Relaxed structures from a DFT study of Te on Sb's site at the Sb core of the 30° Shockley partial in AlSb (F-43m)

They can include metastable forms and reference structures, such as a clean host or a free molecule. Learned potentials proposed many of the starting structures, and made any amorphous part.

The defect in the dipole's cell (Al288Sb287Te, charge -2, net moment 1 μB), relaxed in r2SCAN:
576
Lattice="23.3494 -21.4254 1.0394 22.1577 21.4254 -0.9375 0 0 17.4789" pbc="T T T"
Sb 13.614 10.241 -0.397
Al 16.155 11.125 -0.259
Al 31.305 11.169 -0.325
Sb 18.73 6.677 -0.211
Sb 26.317 6.675 -0.175
Al 21.259 7.561 -0.174
Al 28.831 7.568 -0.234
Sb 21.235 10.237 -0.186
Sb 28.801 10.241 -0.235
Al 23.761 11.128 -0.179
Sb 16.183 13.808 -0.23
Al 26.29 14.702 -0.169
Al 18.792 4.001 -0.141
Al 26.388 4.001 -0.117
Sb 23.768 13.802 -0.138
Al 18.723 14.694 -0.149
Sb 18.787 17.37 -0.055
Sb 26.327 17.374 -0.083
Al 16.475 0.438 0.02
Al 24.009 0.434 0.036
Al 21.326 18.278 -0.023
Sb 13.992 -0.474 0.111
Al 14.115 -3.146 0.269
Al 29.27 -3.121 0.255
Sb 31.913 -7.568 0.425
Sb 34.464 -3.913 0.419
Al 11.669 -6.744 0.474
Al 34.445 -6.619 0.527
Sb 11.648 -4.093 0.502
Sb 9.146 -7.602 0.654
Al 6.684 -3.131 0.82
Al 37.025 -3.068 0.915
Al 4.305 0.459 1.045
Sb 6.776 -0.459 1.066
Sb 44.865 -0.467 1.193
Al 42.378 0.446 1.248
Sb 4.624 3.126 1.335
Sb 37.189 -0.407 1.373
Al 7.212 3.951 1.435
Sb 7.252 6.65 1.51
Al 37.579 4.079 1.622
Sb 37.623 6.74 1.66
Al 9.798 7.53 1.702
Sb 12.438 3.045 1.847
Sb 35.071 3.259 1.813
Al 32.589 7.631 1.807
Sb 32.571 10.29 1.834
Al 12.345 11.164 1.763
Sb 14.912 6.671 1.871
Sb 30.097 6.684 1.942
Sb 17.433 10.242 1.938
Sb 10.268 -0.594 1.972
Al 14.953 3.986 1.957
Al 30.159 4.008 2.007
Sb 22.53 6.671 2.018
Al 17.445 7.561 1.961
Al 25.05 7.561 2.01
Sb 25.02 10.233 2.002
Al 19.966 11.128 1.997
Al 27.538 11.127 1.959
Sb 19.984 13.805 2.037
Sb 27.534 13.795 1.999
Sb 32.74 -0.455 2.121
Sb 20.078 3.112 2.064
Sb 27.655 3.108 2.071
Al 22.597 3.997 2.08
Al 22.514 14.7 2.057
Al 25.097 18.286 2.128
Sb 17.725 -0.451 2.238
Sb 25.305 -0.461 2.219
Al 20.228 0.44 2.216
Al 27.813 0.435 2.182
Sb 22.568 17.375 2.151
Al 12.656 0.381 2.27
Sb 20.396 -18.299 2.404
Al 22.92 -17.395 2.372
Al 22.993 -6.691 2.449
Sb 22.931 -4.017 2.372
Al 17.865 -3.123 2.384
Al 25.452 -3.132 2.38
Sb 22.994 -14.718 2.45
Al 17.976 -13.805 2.509
Al 25.525 -13.828 2.465
Sb 17.981 -11.135 2.532
Sb 25.55 -11.15 2.489
Al 28.086 -10.271 2.54
Al 20.497 -10.25 2.485
Sb 20.474 -7.577 2.462
Sb 28.076 -7.59 2.504
Al 15.419 -6.694 2.529
Sb 15.367 -4.025 2.466
Sb 30.565 -4.016 2.482
Al 33.09 -3.079 2.535
Al 30.608 -6.694 2.585
Al 35.052 0.72 2.622
Sb 33.169 -11.192 2.692
Al 12.935 -10.26 2.654
Sb 12.913 -7.597 2.664
Sb 35.716 -7.561 2.744
Al 10.379 -3.109 2.671
Al 7.888 -6.73 2.865
Al 38.266 -6.705 2.985
Sb 7.907 -4.079 2.954
Sb 38.323 -4.025 3.076
Al 40.887 -3.147 3.179
Sb 3.082 -0.456 3.237
Al 8.215 0.402 3.242
Al 0.591 0.452 3.306
Sb 41.138 -0.477 3.415
Al 38.645 0.396 3.514
Sb 8.492 3.07 3.639
Sb 38.801 3.097 3.755
Sb 11.076 6.614 3.92
Al 36.366 7.627 3.858
Al 11.07 3.905 3.953
Al 33.869 4.185 4.008
Sb 33.83 6.824 3.999
Al 13.608 7.548 4.03
Sb 13.615 10.246 3.974
Al 31.314 11.15 4.045
Al 28.835 7.573 4.133
Sb 28.802 10.243 4.133
Al 16.153 11.134 4.112
Sb 16.177 13.819 4.144
Sb 16.265 3.107 4.174
Sb 31.427 3.109 4.178
Al 18.789 3.998 4.232
Al 26.385 3.998 4.25
Sb 18.729 6.675 4.16
Sb 26.322 6.672 4.192
Al 21.257 7.56 4.197
Sb 21.235 10.236 4.183
Al 23.761 11.128 4.191
Sb 23.771 13.803 4.231
Al 18.719 14.698 4.225
Al 26.293 14.702 4.201
Al 31.521 0.412 4.33
Sb 23.875 3.106 4.274
Sb 18.777 17.375 4.327
Sb 26.336 17.376 4.289
Sb 21.523 -0.454 4.402
Sb 29.023 -0.463 4.41
Al 16.44 0.436 4.41
Al 24.029 0.434 4.39
Al 21.317 18.28 4.351
Sb 24.169 -18.294 4.548
Al 21.653 -3.125 4.543
Sb 13.948 -0.475 4.473
Al 19.145 -17.402 4.605
Al 26.715 -17.398 4.565
Sb 26.788 -14.718 4.65
Al 21.736 -13.827 4.642
Sb 24.263 -7.585 4.643
Al 19.205 -6.688 4.644
Sb 19.145 -4.016 4.569
Sb 26.734 -4.028 4.588
Al 29.257 -3.126 4.631
Sb 19.217 -14.723 4.677
Al 29.337 -13.85 4.722
Sb 29.366 -11.16 4.736
Sb 21.755 -11.149 4.667
Al 24.28 -10.261 4.67
Al 16.719 -10.247 4.724
Sb 16.694 -7.58 4.704
Al 26.792 -6.704 4.674
Al 14.093 -3.14 4.652
Sb 14.208 -11.141 4.815
Sb 31.918 -7.566 4.794
Sb 34.481 -3.911 4.784
Al 31.905 -10.264 4.853
Al 11.646 -6.697 4.859
Al 34.451 -6.618 4.893
Sb 11.601 -4.032 4.857
Sb 9.143 -7.615 5.026
Al 6.702 -3.145 5.175
Al 35.109 0.72 5.237
Al 37.064 -3.102 5.264
Sb 6.865 -0.47 5.376
Al 4.383 0.456 5.416
Sb 44.824 -0.462 5.576
Al 42.326 0.445 5.648
Sb 37.418 -0.475 5.723
Sb 4.631 3.13 5.705
Al 7.201 3.995 5.798
Sb 7.249 6.681 5.883
Al 37.604 4.083 5.956
Sb 37.63 6.743 6.018
Sb 35.114 3.237 6.136
Al 9.801 7.537 6.074
Al 12.345 11.168 6.134
Sb 12.412 3.05 6.201
Sb 14.906 6.663 6.241
Al 32.582 7.637 6.213
Sb 32.57 10.292 6.223
Al 14.943 3.976 6.324
Al 30.149 4.011 6.344
Sb 30.091 6.686 6.312
Al 17.44 7.557 6.33
Sb 17.431 10.237 6.305
Al 27.537 11.121 6.33
Sb 20.084 3.112 6.433
Sb 27.646 3.107 6.44
Sb 22.532 6.671 6.387
Al 25.052 7.558 6.377
Sb 25.019 10.231 6.371
Al 19.965 11.124 6.365
Sb 19.986 13.8 6.404
Sb 27.528 13.789 6.373
Al 22.515 14.698 6.425
Sb 32.956 -0.394 6.475
Al 22.602 3.997 6.45
Sb 22.57 17.373 6.516
Al 25.097 18.286 6.494
Sb 17.761 -0.456 6.585
Sb 25.274 -0.466 6.601
Al 12.65 0.4 6.641
Al 20.255 0.441 6.573
Al 27.771 0.434 6.579
Al 22.914 -17.396 6.744
Sb 22.927 -4.02 6.742
Al 17.873 -3.127 6.746
Sb 20.386 -18.299 6.777
Sb 22.992 -14.718 6.82
Al 25.524 -13.825 6.835
Sb 20.472 -7.577 6.831
Al 22.99 -6.693 6.819
Sb 15.378 -4.036 6.823
Sb 30.59 -3.994 6.846
Al 25.446 -3.136 6.752
Al 17.981 -13.803 6.874
Sb 17.982 -11.134 6.9
Sb 25.553 -11.146 6.858
Al 28.09 -10.266 6.911
Al 20.498 -10.249 6.855
Sb 28.086 -7.583 6.874
Al 15.426 -6.703 6.894
Al 33.121 -3.044 6.892
Al 12.94 -10.28 7.012
Sb 12.926 -7.626 7.003
Al 30.62 -6.679 6.952
Sb 33.17 -11.187 7.064
Sb 35.713 -7.557 7.117
Al 10.397 -3.236 7.124
Al 7.883 -6.742 7.234
Sb 7.887 -4.089 7.334
Al 38.26 -6.699 7.366
Sb 38.305 -4.017 7.473
Al 40.866 -3.135 7.56
Sb 10.427 -0.647 7.575
Sb 3.096 -0.455 7.577
Al 8.049 0.436 7.617
Al 0.611 0.454 7.65
Sb 41.049 -0.457 7.827
Al 38.547 0.475 7.967
Sb 8.469 3.084 7.995
Sb 38.783 3.151 8.138
Al 36.368 7.607 8.224
Al 11.064 3.891 8.326
Sb 11.071 6.603 8.291
Sb 13.613 10.242 8.343
Al 33.866 4.059 8.352
Sb 33.855 6.728 8.358
Al 13.603 7.543 8.399
Al 31.301 11.157 8.418
Sb 16.272 3.102 8.538
Sb 31.39 3.133 8.537
Sb 18.731 6.678 8.528
Al 28.829 7.562 8.506
Sb 28.797 10.232 8.505
Al 16.154 11.126 8.48
Sb 16.183 13.809 8.51
Al 31.602 0.47 8.618
Sb 23.876 3.105 8.647
Al 18.792 4.002 8.597
Al 26.387 3.999 8.622
Sb 26.315 6.671 8.564
Al 21.259 7.561 8.566
Sb 21.235 10.237 8.554
Al 23.76 11.127 8.561
Sb 23.766 13.802 8.603
Al 18.723 14.695 8.59
Al 26.287 14.702 8.572
Sb 29.095 -0.454 8.746
Sb 18.787 17.371 8.685
Sb 26.324 17.375 8.661
Al 21.326 18.279 8.716
Sb 14.047 -0.476 8.803
Sb 21.51 -0.457 8.782
Al 16.518 0.433 8.766
Al 24.013 0.432 8.772
Sb 24.172 -18.293 8.915
Al 26.715 -17.396 8.933
Sb 19.142 -4.02 8.939
Al 21.65 -3.128 8.914
Al 19.146 -17.395 8.981
Sb 19.215 -14.716 9.049
Sb 26.788 -14.716 9.018
Al 21.736 -13.824 9.013
Sb 21.757 -11.147 9.037
Al 24.283 -10.258 9.04
Sb 24.267 -7.581 9.011
Al 19.201 -6.692 9.014
Al 26.797 -6.7 9.043
Sb 26.742 -4.022 8.955
Al 14.112 -3.15 9.007
Al 29.269 -3.121 8.994
Al 29.335 -13.845 9.102
Sb 29.364 -11.157 9.112
Al 16.715 -10.257 9.094
Sb 16.691 -7.589 9.075
Sb 14.202 -11.155 9.185
Al 31.903 -10.264 9.225
Sb 31.914 -7.565 9.166
Al 11.687 -6.817 9.23
Sb 11.677 -4.192 9.234
Sb 34.464 -3.911 9.159
Al 34.445 -6.617 9.267
Sb 9.144 -7.617 9.397
Al 6.681 -3.126 9.546
Al 37.025 -3.067 9.654
Sb 6.758 -0.447 9.781
Al 4.295 0.462 9.807
Sb 44.87 -0.466 9.926
Al 42.381 0.447 9.984
Sb 37.19 -0.406 10.111
Sb 4.616 3.13 10.08
Al 7.196 3.975 10.18
Sb 7.247 6.665 10.26
Al 37.579 4.08 10.361
Sb 37.622 6.741 10.399
Al 9.797 7.529 10.445
Al 32.588 7.624 10.548
Al 12.345 11.164 10.503
Sb 12.432 3.043 10.568
Sb 35.071 3.259 10.553
Sb 14.91 6.667 10.607
Sb 32.572 10.281 10.575
Al 14.954 3.981 10.687
Al 30.159 4.004 10.747
Sb 30.096 6.68 10.682
Al 17.443 7.559 10.699
Al 25.051 7.56 10.749
Sb 17.431 10.24 10.678
Sb 25.019 10.232 10.741
Al 19.965 11.126 10.736
Al 27.537 11.123 10.698
Sb 27.531 13.791 10.739
Sb 20.081 3.112 10.802
Sb 27.654 3.106 10.811
Al 22.6 3.998 10.819
Sb 22.531 6.671 10.758
Sb 19.981 13.804 10.777
Al 22.511 14.699 10.797
Sb 10.337 -0.662 10.87
Sb 32.739 -0.454 10.861
Al 27.812 0.434 10.922
Sb 22.562 17.374 10.892
Al 25.09 18.284 10.868
Sb 17.762 -0.459 10.978
Sb 25.303 -0.462 10.959
Al 12.735 0.389 10.96
Al 20.254 0.442 10.958
Sb 20.396 -18.298 11.143
Al 22.92 -17.395 11.113
Sb 22.931 -4.018 11.111
Al 17.879 -3.13 11.12
Al 25.452 -3.133 11.12
Sb 22.994 -14.717 11.19
Al 17.976 -13.806 11.248
Al 25.525 -13.828 11.206
Sb 25.55 -11.149 11.229
Al 20.497 -10.25 11.224
Sb 20.474 -7.577 11.201
Sb 28.076 -7.591 11.247
Al 22.993 -6.691 11.188
Sb 15.383 -4.037 11.192
Sb 30.565 -4.015 11.222
Sb 17.98 -11.136 11.271
Al 28.086 -10.272 11.286
Al 15.43 -6.706 11.267
Al 30.607 -6.694 11.326
Al 33.09 -3.079 11.274
Sb 33.169 -11.192 11.434
Al 12.947 -10.303 11.397
Sb 12.941 -7.654 11.407
Al 10.407 -3.236 11.392
Al 35.052 0.72 11.361
Sb 35.716 -7.561 11.484
Al 7.884 -6.734 11.601
Al 38.265 -6.705 11.724
Sb 7.895 -4.079 11.69
Sb 38.322 -4.025 11.815
Al 40.886 -3.147 11.918
Sb 3.062 -0.459 11.984
Al 8.165 0.381 11.968
Al 0.577 0.453 12.049
Sb 41.139 -0.477 12.151
Al 38.646 0.397 12.251
Sb 8.496 3.049 12.362
Sb 38.8 3.099 12.495
Al 36.369 7.619 12.605
Al 11.073 3.884 12.688
Al 33.869 4.183 12.749
Sb 11.076 6.598 12.66
Sb 33.83 6.822 12.74
Sb 13.613 10.24 12.713
Al 13.607 7.541 12.768
Al 31.313 11.146 12.783
Sb 16.267 3.104 12.908
Sb 31.427 3.108 12.919
Sb 18.73 6.675 12.898
Sb 26.321 6.672 12.932
Al 21.257 7.56 12.936
Al 28.835 7.571 12.873
Sb 21.235 10.235 12.922
Sb 28.801 10.241 12.872
Al 16.151 11.131 12.851
Al 23.761 11.128 12.931
Sb 16.175 13.816 12.884
Al 26.293 14.702 12.939
Sb 23.876 3.106 13.014
Al 18.792 3.998 12.969
Al 26.386 3.998 12.99
Sb 23.77 13.802 12.971
Al 18.716 14.696 12.965
Sb 26.334 17.375 13.027
Al 16.477 0.435 13.137
Al 24.033 0.434 13.134
Al 31.52 0.412 13.071
Sb 18.773 17.373 13.067
Al 21.312 18.279 13.091
Sb 13.992 -0.484 13.184
Sb 21.529 -0.454 13.152
Sb 29.022 -0.463 13.151
Sb 24.166 -18.294 13.291
Al 19.144 -17.402 13.345
Al 26.711 -17.396 13.31
Sb 19.149 -4.018 13.312
Sb 26.733 -4.028 13.329
Al 21.657 -3.126 13.285
Sb 19.215 -14.722 13.417
Sb 26.786 -14.717 13.393
Al 21.735 -13.826 13.382
Sb 21.754 -11.148 13.408
Al 24.279 -10.26 13.41
Sb 16.698 -7.582 13.448
Sb 24.262 -7.584 13.383
Al 19.209 -6.69 13.386
Al 26.791 -6.703 13.415
Al 14.118 -3.155 13.376
Al 29.257 -3.126 13.371
Al 29.337 -13.856 13.478
Sb 29.366 -11.164 13.484
Al 16.721 -10.25 13.466
Sb 31.917 -7.567 13.534
Sb 34.481 -3.912 13.523
Sb 14.214 -11.152 13.569
Al 31.904 -10.266 13.595
Al 11.669 -6.765 13.589
Al 34.451 -6.619 13.633
Sb 11.648 -4.113 13.575
Sb 9.145 -7.618 13.761
Al 6.691 -3.126 13.906
Al 37.063 -3.102 14.004
Al 35.11 0.719 13.975
Sb 6.829 -0.453 14.152
Al 4.349 0.457 14.168
Sb 44.814 -0.463 14.317
Al 42.319 0.445 14.388
Sb 4.631 3.127 14.447
Sb 37.42 -0.475 14.462
Al 7.22 3.947 14.547
Sb 7.256 6.644 14.63
Al 37.604 4.081 14.699
Sb 37.631 6.741 14.766
Al 9.801 7.525 14.813
Sb 12.418 3.034 14.95
Sb 35.114 3.235 14.877
Al 12.344 11.163 14.873
Sb 14.904 6.657 14.979
Al 32.583 7.638 14.953
Sb 17.429 10.234 15.045
Sb 32.571 10.293 14.962
Al 14.951 3.97 15.063
Al 30.149 4.012 15.084
Sb 22.534 6.673 15.127
Sb 30.092 6.687 15.052
Al 17.439 7.552 15.068
Al 25.054 7.562 15.117
Sb 25.024 10.236 15.11
Al 19.964 11.121 15.105
Al 27.543 11.13 15.069
Sb 19.984 13.798 15.143
Sb 27.539 13.801 15.11
Te 10.334 -0.663 15.191
Sb 32.957 -0.394 15.215
Sb 20.084 3.113 15.173
Sb 27.646 3.108 15.181
Al 22.602 3.999 15.19
Al 22.513 14.695 15.164
Al 25.094 18.282 15.232
Sb 17.754 -0.455 15.336
Sb 25.275 -0.465 15.346
Al 20.252 0.442 15.319
Al 27.772 0.435 15.321
Sb 22.567 17.37 15.255
Al 12.753 0.391 15.374
Sb 20.383 -18.3 15.517
Al 22.91 -17.395 15.485
Sb 22.927 -4.019 15.485
Al 17.878 -3.126 15.488
Al 25.445 -3.134 15.493
Sb 22.99 -14.717 15.56
Al 17.981 -13.802 15.615
Al 25.522 -13.825 15.576
Sb 17.982 -11.133 15.643
Sb 25.552 -11.145 15.598
Al 20.498 -10.249 15.597
Sb 20.472 -7.577 15.575
Sb 28.085 -7.582 15.614
Al 15.428 -6.702 15.635
Al 22.991 -6.692 15.561
Sb 15.381 -4.032 15.565
Sb 30.59 -3.994 15.586
Al 33.121 -3.044 15.632
Al 28.089 -10.265 15.653
Al 30.62 -6.679 15.692
Sb 33.169 -11.197 15.803
Al 12.942 -10.282 15.764
Sb 12.93 -7.626 15.762
Al 10.419 -3.25 15.794
Sb 35.712 -7.561 15.856
Al 7.895 -6.723 15.969
Al 38.258 -6.701 16.105
Sb 7.895 -4.059 16.065
Sb 38.304 -4.019 16.212
Al 40.865 -3.137 16.3
Sb 3.072 -0.461 16.321
Al 8.171 0.357 16.419
Al 0.594 0.455 16.393
Sb 41.047 -0.459 16.569
Al 38.545 0.473 16.708
Sb 8.52 3.027 16.744
Sb 38.783 3.147 16.88
Sb 11.077 6.601 17.03
Al 36.367 7.612 16.97
Al 11.09 3.89 17.086
Al 33.867 4.06 17.092
Sb 33.855 6.73 17.098
Al 13.608 7.542 17.14
Sb 16.268 3.107 17.283
Sb 31.391 3.134 17.277
Al 31.604 0.471 17.358
Sb 23.876 3.107 17.387
Sb 21.505 -0.455 17.527
Sb 29.098 -0.453 17.486
Sb 24.171 -18.292 17.654
Al 19.144 -17.395 17.722
Al 26.716 -17.396 17.673
Sb 19.138 -4.017 17.685
Sb 26.743 -4.02 17.695
Al 21.648 -3.127 17.656
Sb 19.215 -14.717 17.789
Sb 26.788 -14.717 17.758
Al 29.338 -13.855 17.838
Al 21.736 -13.824 17.753
Sb 29.365 -11.164 17.848
Sb 21.757 -11.147 17.778
Al 16.713 -10.252 17.836
Al 24.282 -10.258 17.78
Sb 16.687 -7.583 17.82
Sb 24.268 -7.581 17.752
Al 19.199 -6.689 17.757
Al 26.797 -6.697 17.782
Sb 14.2 -11.148 17.938
Al 31.903 -10.266 17.962
